First-principles data

Within r²SCAN+rVV10, rhombohedral SiNF7 (R3m) is found to have a calculated energy gap of 7.36 eV. RbSiH3 (P21/m) was studied in HSE06 hybrid DFT, where its calculated E_g^dir equals 3.07 eV.